| crystal | system | functional | remark | gallium-69 contact hyperfine constant [MHz] | axial hyperfine coupling constant b of ⁶⁹Ga (with A∥ = a + 2b) [MHz] |
|---|---|---|---|---|---|
| wurtzite GaN | Mn substitutional on Ga adjacent to a Li interstitial (Mn_Ga–Li_i), charge 0, spin 5/2, about Cs symmetry, nucleus: Ga with 4 N at 1.90 to 2.02 Å and 1 Li at 2.33 Å, 3.42 Å from the atom with the most spin, mean of 2 alike | DD-PBE0 on HSE06 geometries | the isotropic part lacks core polarization | 13.1 | 0.71 |